First-principles data

Rh substituting for Si in Lu2Si2O7 in C2/m (16.7% Rh) was studied in vdW-DF2, where its total spin moment ms of the cell equals 1 μB and its highest spin moment of any atom equals 0.549 μB.